r²SCAN+rVV10 run on adsorbate-free (111) surface of CoSi₂ with Si/Co/Si as its top three atomic layers, surface Co atom (bonded to 7 Si, and to Si of the adsorbate; 0.6 Å below the adsorbate-free surface's top heavy atom) beside intact adsorbed Si(OEt)4, at a coverage of 0.91/nm² finished: shortest bond length Co-Si = 2.25 Å, longest bond length Co-Si = 2.34 Å, bond length Co-Si (to the adsorbate) = 2.33 Å